Computed values

Q: What does DFT (PBEsol) give for LaY2In3 (P4/mmm)?
A: The C33 is 76.61 GPa, the C44 is 48.75 GPa and the νH is 0.309.

Q: What does DFT (PBEsol) give for BiTeO (I4/mmm)?
A: The C33 is 100.5 GPa, the C44 is 3.61 GPa and the νH is 0.404.

Q: What does DFT (PBEsol) give for YScCS (R3m)?
A: The C33 is 224.5 GPa, the C44 is 92.28 GPa, the νH is 0.218, the polycrystalline longitudinal sound velocity is 7.208 km s⁻¹, the S-wave velocity of the polycrystalline material is 4.329 km s⁻¹ and the θD from the mean sound velocity is 559.5 K.

Task: estimate the DFT (PBEsol) result for Ta2BP (P6_3/mmc).
Answer: C33 440.8 GPa, C44 231.5 GPa, νH 0.226, polycrystalline longitudinal sound velocity 6.055 km s⁻¹, S-wave velocity of the polycrystalline material 3.603 km s⁻¹ and θD from the mean sound velocity 496.0 K

Task: estimate the DFT (PBEsol) result for In5Al2As5P2 (R3m).
Answer: C33 119.8 GPa, C44 27.02 GPa, νH 0.288, Vickers hardness predicted by an empirical model 4.675 GPa, polycrystalline longitudinal sound velocity 4.608 km s⁻¹ and S-wave velocity of the polycrystalline material 2.514 km s⁻¹

Task: estimate the DFT (PBEsol) result for WTi5C3N3 (P4mm).
Answer: C33 624.3 GPa, C44 176.4 GPa, νH 0.222, polycrystalline longitudinal sound velocity 8.988 km s⁻¹, S-wave velocity of the polycrystalline material 5.373 km s⁻¹ and θD from the mean sound velocity 831.3 K

Task: estimate the DFT (PBEsol) result for Ba3Hf2TiO9 (P-3m1).
Answer: C33 305.6 GPa, C44 112.1 GPa, νH 0.242, polycrystalline longitudinal sound velocity 6.374 km s⁻¹, S-wave velocity of the polycrystalline material 3.719 km s⁻¹ and θD from the mean sound velocity 513.1 K

Q: What does DFT (PBEsol) give for RuPd2NiGe2 (P-4m2)?
A: The C33 is 302.5 GPa, the C44 is 36.93 GPa, the νH is 0.393, the polycrystalline longitudinal sound velocity is 4.905 km s⁻¹, the S-wave velocity of the polycrystalline material is 2.058 km s⁻¹ and the θD from the mean sound velocity is 286.8 K.